First-principles data

We ran MACE-MPA-0+D3(BJ) (machine-learned potential) on Ag₂MgGeS₄ (space group Fmm2, orthorhombic) and found that its energy relative to the I4̄ ordering is 19.50 meV atom⁻¹.
When SrCaZrTiO₆ (space group P4/n, tetragonal) is calculated with MACE-MPA-0 (machine-learned potential), the energy relative to the I4̄ ordering is 3.126 meV atom⁻¹.
We ran LDA on In₄PAsSb₂ (space group Aem2, orthorhombic) and found that its energy relative to the I4̄ ordering is 1.205 meV atom⁻¹.
We ran PBEsol+D3(BJ) on InGaAl₂N₄ (space group I4̄2m, tetragonal) (remark: doubtful: it includes the strain energy of another functional's geometry) and found that its energy relative to the I4̄ ordering is 6.506 meV atom⁻¹.
When Ag2CdSiSe4 (space group Aem2) is calculated with PBEsol, the energy relative to the I4̄ ordering is 6.349 meV atom⁻¹.
We ran PW91 on HgGa2S4 (space group Aem2) (remark: doubtful: it includes the strain energy of another functional's geometry) and found that its energy relative to the I4̄ ordering is 23.15 meV atom⁻¹.
We ran LDA on CdSc₂S₄ (space group P1, triclinic) and found that its energy relative to the I4̄ ordering is 10.95 meV atom⁻¹.
We ran PBE on In₂GaAlN₄ (space group I4̄2m, tetragonal) and found that its energy relative to the I4̄ ordering is 32.65 meV atom⁻¹.
When LiCuGa₂S₄ (space group Aem2, orthorhombic) is calculated with MS2 (remark: doubtful: it includes the strain energy of another functional's geometry), the energy relative to the I4̄ ordering is 45.80 meV atom⁻¹.
We ran r2SCAN on Ag₂GaAlS₄ (space group Fmm2, orthorhombic) (remark: doubtful: it includes the strain energy of another functional's geometry) and found that its energy relative to the I4̄ ordering is 34.58 meV atom⁻¹.